Calculated properties

Within B3LYP-D4/C-PCM, the first transition state in the aqueous cleavage of the Si-O bond of Si(OH)3-OB(OH)3⁻ (a cluster model of borosilicate glass) by HF2⁻ (3 further explicit waters, etchant at 1 mol/L, associative path; at this point: Si-F forms) (remark: continuum solvation is poor at so high a charge) is found to have an interatomic distance r(Si-O) for the bond to the departing group of 1.631 Å, an absolute value of the imaginary frequency of 186 cm⁻¹, a Si-F distance (forming bond) of 2.177 Å and a bond angle between the attacking and departing groups of 83 deg.

An O atom (bonded to 2 In and 2 Ga; to 3 In and 2 Ga without the defect; 3.89 Å from the defect) at an O vacancy (charge +2; the missing O was bonded to 2 In, 1 Ga and 1 Zn; nearest metals In at 2.3 Å, Zn at 2.4 Å, In at 2.5 Å, Ga at 2.8 Å and Zn at 3.3 Å) in amorphous InGaZnO4 was studied in HSE06 on r2SCAN geometries (remark: such values missed their lab check; a learned potential made the glass), where its nuclear quadrupole coupling constant C_Q of ¹⁷O equals -2.75 MHz.

gaseous Ru(Me-amd)2 (name: bis(N,N'-dimethylacetamidinato)ruthenium) was studied in B2GP-PLYP-D3(BJ)//ωB97X-D3(BJ) (remark: not checked against measurements; spin-contaminated; an electronic state is unsure; more diffuse functions might bind the anion more), where its vertical detachment energy of the anion equals -0.41 eV.

the gas-phase reaction AlHEt2 → AlEt2 + H was studied in a collision-limit estimate on r2SCAN-D4//PBE0-D3(BJ) (remark: not checked against measurements), where its maximum possible log10 k∞ at 200 °C, k∞ in s⁻¹ equals -21.1, its maximum possible log10 k∞ at 300 °C, k∞ in s⁻¹ equals -14.6 and its maximum possible log10 k∞ at 400 °C, k∞ in s⁻¹ equals -10.0.

the aqueous conversion of [SbCl(OH)2] (trigonal pyramidal, singlet) to [SbCl(OH)2(H2O)] (seesaw, singlet) (stoichiometry completed with H₂O(l)) was studied in PBE0-D3(BJ)/SMD//B3LYP-D4 with no outer waters (remark: not checked against measurements), where its standard Gibbs free energy change at 25 °C equals 4.5 kJ/mol.

Within LDA on r2SCAN+rVV10 geometries, a substrate-free Hf₀.₅Zr₀.₅O₂ film with a thickness of 6 cation layers, cut parallel to the (001) plane of the polar Pca21 crystal (polar axis c, Hf and Zr in alternate planes, with 1 × (O replaced by NH) on each face per 26 Å² cell, faces named by its polarization as cut) (remark: not checked against measurements; the film left that phase as it relaxed, and what it became depends on the search; rough, as the bare film leaves this phase) is found to have an energy per O-to-NH exchange on the clean film by reaction with NH₃ and loss of H₂O (products minus reactants) of 0.791 eV.

Within ωB97M-V/SMD//B3LYP-D4, the cleavage of the Si–C bond in Si(CH₂SiH₃)₂(OH)-CH₂SiH₃ (model cluster for SiC or SiCO) by aqueous HF₂⁻ (3 extra explicit H2O, [etchant] = 1 M, associative pathway) (remark: this method missed its lab check) is found to have a Gibbs free energy barrier at 25 °C (largest rise from the reactants or any preceding minimum) of 154.8 kJ/mol, a decadic logarithm of the Eyring–Polanyi rate per bond in s⁻¹ at 25 °C with etchant at 1 mol dm⁻³ of -14.3 and a log_10 of the per-bond second-order Eyring rate constant (M⁻¹ s⁻¹) at 25 °C in the dilute limit of -14.3.

The etch step *TiCl + *Cl → TiCl2(g) (the Ti is an adatom, and takes Cl from the terrace) on Ti(0001) with a terrace Cl coverage of 3.4 nm⁻² (1.19 nm² surface cell) was studied in RPBE//r2SCAN+rVV10 (remark: not checked against measurements; its electronic state is in doubt; r2SCAN+rVV10's magnetism here may be an artefact), where its energy barrier equals 0.14 eV and its reverse reaction barrier with the products still adsorbed equals 0.21 eV.

vacancy-compensated Fe-doped HfO₂ (monoclinic, P21/c) with 12.5% Fe on cation sites and 3.12% vacancies on O sites (zero stress, one Hf₂₈Fe₄O₆₂ special quasirandom structure (SQS)) was studied in HSE06 on r2SCAN+rVV10 geometries (remark: not checked against measurements), where its offset of the highest occupied level from that of the polar Pca2_1 phase, aligned at the anions equals -0.06 eV and its conduction band edge relative to that of the polar Pca21 phase, with levels aligned at the anions equals 0.09 eV.

the aqueous oxidation of the In-P bond of In(OH)2(H2O)-PH2 (a cluster model of InP) by H2O2 with H3O⁺ (3 further explicit waters, etchant at 1 mol/L, its parts already together, multistep oxidation) was studied in ωB97M-V/C-PCM//B3LYP-D4 (remark: this method missed its lab check; the change with temperature is unreliable; probably too high, as this functional overestimates saddles with a long O-O bond; the metal has fewer neighbors than in many solids, so may react far more easily than its film; the metal may hold too few waters; ωB97M-V's barriers on metals are below measured ones), where its log10 of the per-bond transition state theory rate in s⁻¹ at 80 °C with 1 M preformed etchant complex equals -5.3.

O–N bond scission in adsorbed NO on Ir(111) with an O precoverage of 9.7 × 10^14 cm⁻² (surface cell area 1.03 nm²) was studied in harmonic transition-state theory on RPBE//rev-vdW-DF2 (remark: the layer rearranges into a higher form than its reference, and a lower one may exist; the barrier may be too high, as the path starts above the reactants' lowest state; the search may have missed a lower arrangement of the layer), where its log10 k_fwd (s⁻¹) at 200 °C equals -14.7, its log10 k_fwd (s⁻¹) at 300 °C equals -10.0, its log10 k_fwd (s⁻¹) at 400 °C equals -6.8 and its log10 of the reverse reaction rate per site in s⁻¹ at unit coverages and 300 °C equals 3.1.

Within PBEsol on HSE06 geometries, a Va_Si center in HfSiO₄ (I4₁/amd, No. 141) (charge 0, spin 1, about C1 symmetry, nucleus: Hf with 8 O at 1.97 to 2.36 Å, 4.19 Å from the atom with the most spin) (remark: a lower, rearranged state exists; the state is in doubt) is found to have a net unpaired spin inside the atomic Voronoi polyhedron of 0.005 electrons.

magnesium- and silicon-codoped wurtzite AlN, with 4.17% and 4.17% of cation sites occupied, respectively (zero stress, one Al₄₄Mg₂Si₂N₄₈ special quasirandom structure (SQS)) was studied in LDA (remark: not checked against measurements), where its unit-cell dimension a equals 3.091 Å and its unit-cell parameter c equals 4.949 Å.

Within CCSD(T)//ωB97X-D3(BJ), the gas-phase dissociative ionization e⁻ + LaCl2(NMe2) → LaCl(NMe2)⁺ + Cl + 2 e⁻ (remark: not checked against measurements) is found to have a thermochemical threshold at 0 K of 10.46 eV.

water-induced Si–N bond scission in aqueous Si(OH)₃-NHBH₂ (a molecular model of SiBN) (associative pathway in pure water, 3 extra explicit H2O) was studied in PBE0-D3(BJ)/SMD//B3LYP-D4 (remark: this method missed its lab check), where its ΔG of the reactant complex vs. separated reactants (25 °C) equals 8.8 kJ/mol, its ΔG(separated reactants → intermediate adduct) at 25 °C equals 87.8 kJ/mol, its ΔG_TS2 (Si-N breaking + H transfer, T = 25 °C, relative to the free reactants) equals 104.0 kJ/mol and its product-complex free energy at 25 °C, referenced to the free reactants equals -31.2 kJ/mol.

Within HSE06//r2SCAN+rVV10, the clean p(2×2)-reconstructed Ge(100) surface with asymmetric (buckled) dimers after uptake of 6.3 H atoms/nm² (1.28 nm² surface cell) (remark: r2SCAN+rVV10 missed its lab check on level shifts) is found to have a slab VBM vs. vacuum of -5.10 eV and a conduction band minimum of the slab relative to vacuum of -3.34 eV.